Calculated properties

O on Th–Zr–Th(111) under +2% strain by PET-MAD (a learned potential) -> O adsorption energy at 1/4 ML coverage -6.77 eV, differential adsorption energy of oxygen on going from 1/4 to 1/2 monolayer -6.75 eV, E_ads(O) from 1/2 to 1 ML -6.44 eV, perpendicular O–substrate stretch at θ = 1/4 ML 378 cm-1
variant 2 of the Ru (31-40) GB by LDA (CP2K, on a learned potential's structure) -> grain boundary specific resistivity 0.9531 fΩ m²
O_ads on Zn/Ag(111) capped with one monolayer of Ru (strain = -3.5%) by PET-MAD (a learned potential) -> O adsorption energy at 1/4 ML coverage -4.62 eV, differential adsorption energy of oxygen on going from 1/4 to 1/2 monolayer -3.94 eV, E_ads(O) from 1/2 to 1 ML -3.25 eV, perpendicular O–substrate stretch at θ = 1/4 ML 509 cm-1
(10-15) GB in Ru with interstitial O at site 2 and with C and S substituting for Ru at the expanded and compressed sites, respectively by r2SCAN -> segregation energy per defect -1.32 eV, E_GB -0.00021 J/m2, volume expansion per unit boundary area 0.973 Å, grain boundary specific resistivity 0.9054 fΩ m²
oxygen on Ti(0001) at +0.8% strain by the mean of r2SCAN and BEEF-vdW -> O adsorption energy at 1/4 ML coverage -6.10 eV, differential adsorption energy of oxygen on going from 1/4 to 1/2 monolayer -5.80 eV, E_ads(O) from 1/2 to 1 ML -5.01 eV, work function change at 1/4 ML -0.19 eV, perpendicular O–substrate stretch at θ = 1/4 ML 459 cm-1, energy of surface–subsurface layer interchange in the presence of chemisorbed O 0.00 eV atom⁻¹
Σ17(530) grain boundary in Ir, second form, with its tight atom taken out by PET-MAD (a learned potential) -> segregation energy per defect -0.768 eV, E_GB 2.17 J/m2, volume expansion per unit boundary area 0.488 Å
Σ19(116) grain boundary in copper with carbon interstitials at sites 1 and 2 and a third carbon atom replacing the host atom at the spacious site by PET-MAD (a learned potential) -> segregation energy per defect -0.847 eV, E_GB -0.249 J/m2, volume expansion per unit boundary area 0.683 Å
Si diffusion via the O–Si⁴⁺–O path at the +0.7%-strained SiO₂/Si(001) interface (model A, hop around site 32, ∠Si–O–Si = 167° and 165°) by PET-MAD (a learned potential) -> formation energy with respect to the atom in crystalline silicon 4.58 eV, hopping barrier 0.647 eV
oxygen on Hf(0001) by the mean of r2SCAN and BEEF-vdW -> O adsorption energy at 1/4 ML coverage -6.23 eV, differential adsorption energy of oxygen on going from 1/4 to 1/2 monolayer -6.05 eV, E_ads(O) from 1/2 to 1 ML -5.31 eV, work function change at 1/4 ML -0.29 eV, perpendicular O–substrate stretch at θ = 1/4 ML 447 cm-1, energy of surface–subsurface layer interchange in the presence of chemisorbed O 0.00 eV atom⁻¹
Pb jump along Si(0)–Si(III)–O in Si(001)/SiO₂ interface model A (entry 37, d(Si–Si) = 2.33 Å, ∠Si–O–Si = 143°) by PET-MAD (a learned potential) -> formation energy with respect to the atom in crystalline silicon 3.06 eV, E_final − E_initial for the jump 1.25 eV
Sb-for-Ge substitution at plane 5, site 3 (2 Ge + 2 Si coordination) in a-Ti₀.₅₀(Si,Ge)0.50-on-Si₀.₅Ge₀.₅ contact sample 2 by r2SCAN (VASP, relaxed, spin orbit: False) -> ΔE_seg (bulk reference) -0.25 eV, change in n-type Schottky barrier height -0.676 eV, volume change on adding the dopant 8.78 Å3
O hopping along NH(for O)-Si⁴⁺-CH2(for O) at a thick Si(001)/SiO2 interface, model D (around 16: Si-O-Si 131° and 139°) by PET-MAD (a learned potential) -> E_final − E_initial for the jump -2.39 eV, hopping barrier 1.51 eV
oxygen on Cu(111) at +2% strain by the mean of r2SCAN and BEEF-vdW -> O adsorption energy at 1/4 ML coverage -1.64 eV, differential adsorption energy of oxygen on going from 1/4 to 1/2 monolayer -0.394 eV, E_ads(O) from 1/2 to 1 ML 1.01 eV, work function change at 1/4 ML 1.01 eV, perpendicular O–substrate stretch at θ = 1/4 ML 439 cm-1, energy of surface–subsurface layer interchange in the presence of chemisorbed O 0.00 eV atom⁻¹
O/Y(0001) adsorption system by r2SCAN (VASP, four layers) -> O adsorption energy at 1/4 ML coverage -6.66 eV, work function change at 1/4 ML 0.13 eV, perpendicular O–substrate stretch at θ = 1/4 ML 191 cm-1
a-Ti₀.₅₀Ge₀.₅₀/Ge (contact sample 1, dopant: Se_Ge, plane 4, site 1, NN: 4 Ge) by r2SCAN (VASP, relaxed, k points: 4) -> ΔE_seg (bulk reference) -0.513 eV, change in n-type Schottky barrier height -0.571 eV, volume change on adding the dopant 6.98 Å3
Sn for Si in plane 1 (site 3, with 4 Ti and 2 Si as neighbours) at a contact of amorphous Ti0.50Si0.50 on Si, sample 7 by PET-MAD (a learned potential, unrelaxed) -> ΔE_seg (bulk reference) -0.158 eV